| Formula | Method | Remark | Energy relative to the bulk wurtzite (P63mc) phase [meV per cation] |
|---|---|---|---|
| bulk layered hexagonal (P63/mmc) ZnO | one-shot HSE06 on r2SCAN+rVV10 orbitals and geometries | not checked against measurements | 130.2 |